Computed values

crystal & symmetry & system & theory & remark & result \\
\hline
ordered Co2Ge0.5Si0.5 & Pmn2_1, #31 & - & PBEsol & - & density 8.754 g/cm³; mean distance to the nearest neighbour 2.307 Å; lattice constant a 3.709 Å; lattice constant b 4.883 Å; lattice constant c 7.048 Å; mean distance from the Co site to its 13 nearest neighbours 2.519 Å \\
MoSeO6 & Pmn2_1, #31 & - & rev-vdW-DF2 & - & density 3.901 g/cm³; mean distance to the nearest neighbour 1.729 Å; lattice constant a 3.307 Å; lattice constant b 17.44 Å; lattice constant c 3.999 Å; mean distance from the Se site to its 5 nearest neighbours 2.090 Å \\
Zr2NbN3 & Immm, #71 & - & PBEsol & - & density 7.740 g/cm³; mean distance to the nearest neighbour 2.237 Å; lattice constant a 3.181 Å; lattice constant b 4.488 Å; lattice constant c 9.539 Å; mean distance from the Zr site to its 6 nearest neighbours 2.247 Å \\
Ga8N5As3 & P3m1, #156 & - & rev-vdW-DF2 & - & density 4.931 g/cm³; mean distance to the nearest neighbour 2.144 Å; lattice constant a 3.209 Å; mean distance from the As site to its 3 nearest neighbours 2.657 Å \\
Mo3Ir & Pmm2 & - & PBEsol & - & density 13.31 g/cm³; mean distance to the nearest neighbour 2.706 Å; lattice constant a 2.706 Å; lattice constant b 4.538 Å; lattice constant c 4.880 Å; mean distance from the Mo site to its 12 nearest neighbours 2.768 Å \\
RuBi2 & Pnnm, #58 & - & r2SCAN & - & density 11.91 g/cm³; mean distance to the nearest neighbour 2.732 Å; lattice constant a 6.221 Å; lattice constant b 6.968 Å; lattice constant c 3.338 Å; mean distance from the Bi site to its 6 nearest neighbours 3.001 Å \\
PbCaTa2O6 & I-42m & - & PBE & - & density 8.883 g/cm³; mean distance to the nearest neighbour 2.158 Å; lattice constant a 5.683 Å; lattice constant c 8.163 Å; mean distance from the Pb site to its 12 nearest neighbours 2.867 Å \\
BaSrFeBiO6 & F-43m, #216 & uniaxial [110] strain of +1% & PBEsol & not the ground state & density 7.087 g/cm³; mean distance to the nearest neighbour 2.079 Å; shortest distance from Sr to its first shell of neighbours 2.720 Å; longest distance from Sr to its first shell of neighbours 3.092 Å; mean transverse strain -0.319 % \\
Pb2SnTiO6 & Imm2, #44 & - & PBEsol & - & density 8.622 g/cm³; mean distance to the nearest neighbour 2.047 Å; lattice constant a 5.705 Å; lattice constant b 7.995 Å; lattice constant c 5.717 Å; mean distance from the Sn site to its 6 nearest neighbours 2.067 Å \\
AuCuAl2O4 & P-6m2, #187 & - & PBE & - & density 7.224 g/cm³; mean distance to the nearest neighbour 1.937 Å; lattice constant a 2.910 Å; lattice constant c 11.87 Å; mean distance from the Au site to its 2 nearest neighbours 2.139 Å \\
VAsH & Cmmm & - & PBEsol & not the ground state & density 5.908 g/cm³; mean distance to the nearest neighbour 1.963 Å; lattice constant a 5.192 Å; lattice constant b 8.873 Å; lattice constant c 3.097 Å; mean distance from the H site to its 3 nearest neighbours 1.745 Å \\
cubic perovskite SrNbO3 & Pm-3m & -3% uniaxial strain along [001] & PBEsol & - & density 5.953 g/cm³; mean distance to the nearest neighbour 2.150 Å; shortest distance from Sr to its first shell of neighbours 2.808 Å; longest distance from Sr to its first shell of neighbours 2.860 Å; mean transverse strain 0.647 % \\